{"compound": "a-SiO2 surface at a coverage of 4.1 OH/nm²", "system": "band of the Si-O stretch of OH bonded to Si (mixed with the bend of OH bonded to Si; motion of the slab's own bonds; the higher in wavenumber of 2 such; 2 modes per cell) at the reacting site after the step O-H* + Si(nPr)(OMe)3 → O-Si(OMe)3* + C3H8, 1.5 nm² cell", "method": "r2SCAN+rVV10", "remark": "such values missed their lab check in r2SCAN+rVV10; one small patch, and a learned potential made the glass; the product may have lower forms", "harmonic wavenumber of the band's lowest mode [cm-1]": 985, "harmonic wavenumber of the band's highest mode [cm-1]": 1001, "harmonic wavenumber (as seen by a field normal to the surface) [cm-1]": 1000, "harmonic wavenumber (as seen by a field parallel to the surface) [cm-1]": 986}
{"compound": "otherwise H-passivated (110) surface of Si", "system": "band of the Si-H stretch of SiH bonded to three Si (4 modes per cell) beside the reacting site before the step SiCl4(g) → SiCl3* + Cl* (at two bonded surface atoms (bare Si and bare Si)), 1.3 nm² cell", "method": "r2SCAN+rVV10", "harmonic wavenumber of the band's lowest mode [cm-1]": 2134, "harmonic wavenumber of the band's highest mode [cm-1]": 2157}
{"compound": "Si3N4 (amorphous, surface NH2: 4.3 nm⁻², surface NH: 4.3 nm⁻²)", "system": "band of the rock of NH2 bonded to Si (mixed with the motion of the slab's own bonds; Si-N stretch of NH2 bonded to Si; the lower in wavenumber of 2 such; 4 modes per cell) at the reacting site before the step N-H* + HfCl4 → N-HfCl3* + HCl, 1.2 nm² cell", "method": "r2SCAN+rVV10", "remark": "such values missed their lab check in r2SCAN+rVV10; one small patch, and a learned potential made the glass", "harmonic wavenumber of the band's lowest mode [cm-1]": 856, "harmonic wavenumber of the band's highest mode [cm-1]": 896}